Ta4NbC4 in I4/m, S substituting for C, 1 in 16 by MACE-MPA-0 (machine-learned potential) → ΔE_sub 0.98 eV
cubic Al2 C1 Ta3 in P4_132, #213, substitutional Ni on the Al site (Ni_{Al}), substitution level 1/16 by PET-OMat-S (machine-learned potential) → ΔE_sub -0.29 eV
monoclinic Al3 Ni2 Ru2 Ti1 in Cm, #8, substitutional Mo on the Ti site (Mo_{Ti}), substitution level 1/4 by DFT-LDA (remark: doubtful: it includes the strain energy of another functional's geometry) → ΔE_sub 2.13 eV
tetragonal Ba2 Mo1 O6 Ti1 in I4/mmm, #139, substitutional Cl on the O site (Cl_{O}), substitution level 1/18 by r2SCAN meta-GGA → ΔE_sub 3.85 eV
NbRhPtCu in I-4m2, Pd substituting for Rh, 1 in 8 by MACE-MPA-0 (machine-learned potential) → ΔE_sub 0.24 eV
tetragonal Ge1 Ni1 Zr1 in P4/nmm, #129, substitutional As on the Ge site (As_{Ge}), substitution level 1/8 by r2SCAN meta-GGA → ΔE_sub -0.63 eV
monoclinic As1 Cl1 Co2 O4 in P2_1/m, #11, substitutional Si on the As site (Si_{As}), substitution level 1/4 by DFT (PBEsol) → ΔE_sub -4.19 eV
monoclinic C1 N1 Se2 Y4 in P2/m, #10, substitutional S on the N site (S_{N}), substitution level 1/4 by vdW-DF3-opt2 (remark: doubtful: it includes the strain energy of another functional's geometry) → ΔE_sub -0.69 eV
Ta2MoZn in P4/mmm, In substituting for Zn, 1 in 8 by HSE06 hybrid DFT → ΔE_sub 0.41 eV
tetragonal Al3 Ga1 Y2 Zn4 in P-4m2, #115, substitutional Hg on the Ga site (Hg_{Ga}), substitution level 1/4 by r2SCAN+SOC (remark: doubtful: it includes the strain energy of another functional's geometry) → ΔE_sub 0.28 eV
tetragonal Al4 Ga3 Sr1 in P4/mmm, #123, substitutional Si on the Al site (Si_{Al}), substitution level 1/16 by r2SCAN-L (remark: doubtful: it includes the strain energy of another functional's geometry) → ΔE_sub 0.72 eV
tetragonal Al1 Hf1 Pt1 Rh1 in I-4m2, #119, substitutional Ga on the Al site (Ga_{Al}), substitution level 1/8 by PET-OMat-S (machine-learned potential) → ΔE_sub 0.41 eV
rhombohedral K1 La1 S2 in R-3m, #166, substitutional Y on the La site (Y_{La}), substitution level 1/7 by PET-OMat-S+D3(BJ) (machine-learned potential) → ΔE_sub 0.05 eV
trigonal Al2 C2 Hf1 Zr3 in P3m1, #156, substitutional N on the C site (N_{C}) (next to 6 Zr), substitution level 1/8 by DFT (PBEsol) → ΔE_sub -2.20 eV
tetragonal Cd3 Mg3 S8 Zn2 in P-4, #81, substitutional Ag on the Mg site (Ag_{Mg}) (site 1 of 2), substitution level 1/6 by r2SCAN meta-GGA → ΔE_sub 3.91 eV
trigonal C3 N3 Nb4 Ta2 in P-3m1, #164, substitutional O on the N site (O_{N}) (next to 6 Ta), substitution level 1/12 by HSE06 hybrid DFT → ΔE_sub -1.07 eV
C38-type MnAlGe, substitutional vanadium on the Mn site, substitution level 1/8 by HSE06 hybrid DFT (remark: doubtful: it includes the strain energy of another functional's geometry) → ΔE_sub -1.00 eV
A15 Nb3Ir, substitutional Sr on the Nb site (Sr_{Nb}), substitution level 1/24 by SevenNet-0 (machine-learned potential) → ΔE_sub 3.50 eV
orthorhombic Ba1 O7 Sr1 Ta2 in Immm, #71, substitutional N on the O site (N_{O}) (site 4 of 5), substitution level 1/28 by SevenNet-0 (machine-learned potential) → ΔE_sub 4.66 eV
cubic Ba3 O12 Ta4 in Im-3m, #229, substitutional Sb on the Ta site (Sb_{Ta}), substitution level 1/8 by DFT (PBEsol) → ΔE_sub 5.16 eV
kesterite-type Cu2ZnSnS4, substitutional Co on the Zn site (Co_{Zn}), substitution level 1/4 by r2SCAN meta-GGA → ΔE_sub 0.79 eV
tetragonal Pd3 Rh1 Sc4 in P4/mmm, #123, substitutional Ag on the Pd site (Ag_{Pd}) (next to 6 Pd and 8 Sc), substitution level 1/12 by MACE-MPA-0 (machine-learned potential) → ΔE_sub 1.32 eV
MgV2O4 in I41/amd, Ta substituting for Mg, 1 in 4 by HSE06 hybrid DFT (remark: not the ground state; doubtful: it includes the strain energy of another functional's geometry) → ΔE_sub 2.87 eV
hexagonal Pb4 Th5 in P6_3/mcm, #193, substitutional Cd on the Pb site (Cd_{Pb}) (8-fold site), substitution level 1/16 by DFT (PBEsol) → ΔE_sub 0.57 eV